DFT results

- Cmcm ScSi(001) on I41/a ZrGeO4(001): r2SCAN+rVV10 (remark: this method failed a lab check: work of separation) work of separation W_sep 1.77 J/m²
- rock-salt MgO (100)/hexagonal Si3N4 (10-10) heterostructure: r2SCAN+rVV10 with HSE06 band edges valence band offset of MgO with respect to Si3N4 -2.07 eV, conduction band offset of MgO with respect to Si3N4 -1.16 eV